Relaxed structures from a DFT study of the reaction C2H5* → CH3CH* + H* on Al-terminated Al3Ti(110) precovered with 10.7 C per nm²

They can include metastable forms and reference structures, such as a clean host or a free molecule. Learned potentials proposed many of the starting structures, and made any amorphous part.

A slab (Al66C15Ti18), relaxed in rev-vdW-DF2 with the first 48 atoms held:
99
Lattice="10.842 0 0 -2.7105 12.9145 0 0 0 25" pbc="T T F"
Al 1.355 2.152 6
Al 4.066 2.152 6
Al 6.776 2.152 6
Al 9.487 2.152 6
Al -1.355 6.457 6
Al 1.355 6.457 6
Al 4.066 6.457 6
Al 6.776 6.457 6
Al -1.355 10.762 6
Al 1.355 10.762 6
Al 4.066 10.762 6
Al 6.776 10.762 6
Al 0 0 7.355
Ti 2.711 0 7.355
Al 5.421 0 7.355
Ti 8.132 0 7.355
Ti 0 4.305 7.355
Al 2.71 4.305 7.355
Ti 5.421 4.305 7.355
Al 8.132 4.305 7.355
Al 0 8.61 7.355
Ti 2.711 8.61 7.355
Al 5.421 8.61 7.355
Ti 8.131 8.61 7.355
Al 1.355 2.152 8.71
Al 4.066 2.152 8.71
Al 6.776 2.152 8.71
Al 9.487 2.152 8.71
Al -1.355 6.457 8.71
Al 1.355 6.457 8.71
Al 4.066 6.457 8.71
Al 6.776 6.457 8.71
Al -1.355 10.762 8.71
Al 1.355 10.762 8.71
Al 4.066 10.762 8.71
Al 6.776 10.762 8.71
Ti 0 0 10.066
Al 2.711 0 10.066
Ti 5.421 0 10.066
Al 8.132 0 10.066
Al 0 4.305 10.066
Ti 2.71 4.305 10.066
Al 5.421 4.305 10.066
Ti 8.132 4.305 10.066
Ti 0 8.61 10.066
Al 2.711 8.61 10.066
Ti 5.421 8.61 10.066
Al 8.131 8.61 10.066
Al 6.7 10.724 11.21
Al 1.315 2.15 11.342
Al -1.246 10.717 11.268
Al 4.062 10.821 11.339
Al 4.005 2.106 11.419
Al 6.765 2.08 11.357
Al 1.408 10.862 11.374
Al 1.279 6.413 11.525
Al 6.653 6.431 11.463
Al 3.979 6.569 11.527
Al 9.405 6.572 11.455
Al 9.456 1.988 11.636
C 9.483 4.386 11.559
Ti 5.409 4.113 12.726
Al 8.183 12.272 12.775
Al 5.405 0.213 12.882
Al 5.325 8.63 12.929
Al -0.082 8.717 12.876
Ti 2.702 9.13 12.932
Ti 8.137 9.059 12.876
Ti 5.473 12.552 12.916
Ti 0.021 12.719 12.86
Ti 0.013 3.867 13.026
Al 2.674 4.455 13.042
Al 8.215 4.281 13.151
C -1.561 7.446 13.277
C -1.322 10.578 13.342
C 3.963 1.495 13.421
C 6.72 5.6 13.387
C 4.406 10.457 13.352
C 1.609 11.486 13.424
C 1.105 5.61 13.517
C 3.835 7.381 13.482
C 9.19 2.575 13.778
Al 7.265 1.943 14.105
Al 2.191 2.134 14.096
C 1.182 0.501 14.181
Al -0.643 6.113 14.341
C 6.772 8.747 14.342
C 4.204 4.313 14.354
Al 4.982 6.088 14.394
Al 2.105 7.039 14.39
Al 7.663 6.992 14.44
C 1.263 8.777 14.384
C 6.872 12.166 14.504
Al 10.198 1.123 14.567
Al 0.386 10.502 14.742
Al 5.964 10.461 14.65
Al 3.148 11.246 14.716
Al 4.863 2.528 14.864
Al -1.934 11.621 15.11
